Calculated properties

## F4 Rb1 Sc1 (P4/mmm, no. 123)
the Bethe-Salpeter equation (on r2SCAN's bands) results
binding energy of the lowest singlet exciton by the Bethe-Salpeter equation: 2.695 eV
height of the first bright exciton above the lowest singlet: 0.000 meV
total oscillator strength of the first bright exciton: 0.19 per nm³
best-polarised oscillator strength of the first bright exciton: 0.3 per nm³
height of the lowest singlet exciton above the lowest triplet: 187.5 meV